PbZn3S2Se2 (space group Pm) was studied in HSE06, where its lowest zone-center optical phonon frequency (negative if imaginary) equals 35.44 cm^-1.
Within HSE03, orthorhombic TlCuHfSe3 (space group #63) is found to have a computed lowest direct bandgap of 1.011 eV.
Within HSE06, rhombohedral CdHfN2 (space group #166) is found to have a computed VBM–CBM gap of 2.84 eV.
Within PBEsol, tetragonal Pt2ZnAl (space group #123) is found to have a density of states within about 0.4 eV of the Fermi energy of 0.237 states/eV per atom and a frequency of the highest optical mode at Γ in the computed cell of 312.1 cm^-1.
Within vdW-DF-cx, LiTiPdAl (space group F-43m) (on the lattice of LiZrPdAl) is found to have a computed VBM–CBM gap of 0.60 eV.
Within r²SCAN+D3(BJ), LiBeP (space group F-43m) is found to have a CBM effective mass of 0.30 m_0.
Within LDA (VWN), Ta3Zr5 (space group P4/mmm) (on the lattice of Ta3Nb5) is found to have a density of states within about 0.2 eV of the Fermi energy of 1.555 states/eV per atom.
Within LDA, SrMgCdSn2 (space group F222) is found to have a computed VBM–CBM gap of 0.00 eV.
Within optB88-vdW, Zr4Se7S (space group Cm) (remark: doubtful: it includes the strain energy of another functional's geometry) is found to have a formation enthalpy of -1.44 eV atom⁻¹.
trigonal ZrSn3S4Se4 (space group #156) was studied in r²SCAN+D3(BJ), where its computed lowest direct bandgap equals 0.694 eV.
Within LDA, CdGa2Se4 (space group P-42m) (on the lattice of ZnGa2Se4) is found to have a computed VBM–CBM gap of 1.02 eV. Measurements on unstrained CdGa2Se4 (I-4) find a band gap of 2.43 eV (single crystal, photoelectric measurements).
Within r²SCAN+D3(BJ), orthorhombic ordered Zn0.5Cd0.5S0.25Se0.25Te0.5 (space group #42) (remark: doubtful: it includes the strain energy of another functional's geometry) is found to have a formation enthalpy of -0.64 eV atom⁻¹.
hexagonal ZrMoSi (space group #189) was studied in r²SCAN, where its computed VBM–CBM gap equals 0.00 eV.
trigonal In6N2P3As (space group #156) was studied in MACE-MPA-0 (machine-learned potential) (remark: without LO-TO splitting), where its highest phonon wavenumber at q = 0 (without LO–TO splitting) equals 498 cm^-1.
Within HSE06, tetragonal LuCoIrGe2 (space group #119) ((001) in-plane biaxial strain of -0.75%) is found to have an average volume per atom of 16.1 A^3/atom.
rhombohedral Zr2NbMoC3 (space group #160) was studied in LDA, where its computed VBM–CBM gap equals 0.00 eV.